PdNiO2 (R-3m) by PBEsol+DMFT → long-time d-shell moment in the paramagnet (maximum over sites) 1.068 μB, largest instantaneous d-electron local moment 1.532 μB, ratio of the quasiparticle effective mass to the band mass 3.082
Ta₂V₄C₃ (P3m1) by LDA → near-Fermi-level density of states (DOS, window half-width ≈ 0.2 eV) 0.444 states/eV per atom
ordered Zr₀.₅Hf₁.₅AlC (P3m1), lattice parameters set to ZrNb₃Al₂C₂ values by r²SCAN → calculated band-gap energy 0.0 eV
cubic CdSe (F4̄3m), +2% (110) biaxial strain by PBE0 → calculated minimum vertical band gap 1.709 eV [experimental value: unstrained CdSe (zincblende, F-43m): band gap = 1.67 eV]
Hf₅Ni (P4/mmm) by r²SCAN (remark: without LO-TO splitting) → highest optical phonon frequency at Γ 147 1/cm
Mg2TeSe (Pmc21) by evGW@r2SCAN → calculated band-gap energy 3.9 eV
Mo3W5 (Pmm2), on the lattice of Nb3W5 by r²SCAN → average nearest-neighbor distance ⟨dNN⟩ 2.635 angstrom, Mo-site bond length averaged over the 14 nearest neighbours 2.981 angstrom
PbCl₂F (I4/mmm) by rev-vdW-DF2 (remark: doubtful: it includes the strain energy of another functional's geometry) → mixing enthalpy with respect to Fm3̄m PbF₃ and Fm3̄m PbCl₃ -14.78 meV/atom
NiAg₄ (I4/m) by EAM (force field) → C44 57.53 GPa, highest Gamma-point phonon wavenumber of the calculated cell 177.4 1/cm, Voigt-Reuss-Hill Poisson ratio ν_VRH 0.358, speed of sound (longitudinal, polycrystalline) 4.035 km/s, vt (polycrystal) 1.897 km/s, Debye temperature derived from elastic moduli 251.7 K
ZrSn₂S₃Se₃ (P3m1), +0.5% (0001) biaxial strain by LDA → calculated minimum vertical band gap 0.770 eV
Sc₂AlF₉ (P3̄m1), -2.4% (0001) biaxial strain, out-of-plane dimension fixed by r2SCAN+D3(BJ)-ATM → lowest optical phonon frequency at Γ (imaginary shown as negative) -72.32 1/cm, relative permittivity εr (electronic contribution, averaged over directions) 2.059, orientationally averaged refractive index in the long-wavelength limit 1.435, Δn (ne − no) 0.010
LiScRhSb (F4̄3m) by DD-r2SCANH → calculated band-gap energy 1.2 eV